Calculated properties

| formula | symmetry | theory | result |
|---|---|---|---|
| B₄N₃P | R3̄m | PBE+D3(BJ) | theoretical smallest direct gap 2.659 eV |
| MoPt2-type VPt₂ | - | r2SCAN+rVV10 | electronic density of states near the Fermi level (within about 0.2 eV) 0.664 states/eV per atom; ⟨v_F⟩ 4.821 10⁵ m/s |